Computed values

| Crystal | Case | Functional | Remark | Ground-state O partial charge from intrinsic atomic orbitals [e] |
|---|---|---|---|---|
| HfO2 on Ga-terminated GaAs(001) | O atom (bonded to 3 Hf at 2.04 to 2.14 Å; 6.1 Å into the amorphous HfO2 from the interface) in a stack | HSE06 | one small model of the interface | -0.77 |
| GeO₂-covered Ge(111) | O atom (bonded to 2 Ge at 1.74 to 1.75 Å with an angle of 129°; 4.6 Å into the amorphous GeO2 from the interface) in a stack | HSE06 | one small model of the interface | -0.84 |